Crystal, System, Theory, Workfunction [eV]
AuNiSn, "(001) slab, slab thickness of about 12 Å", AM05, 4.3